Task: estimate the vdW-DF2 result for benzotriazole adsorbed on bare TiN(100) (coverage 0.86 per nm², intact).
Answer: closest bonding distance of adsorbate N to surface Ti 2.23 Å